HfTi3C2N2 [P4/mmm]
functional: SevenNet-0 (machine-learned potential)
formation energy: -1.3 eV/atom

KGaO2 [Pna21]
functional: HISS
Debye temperature (elastic): 391.0 K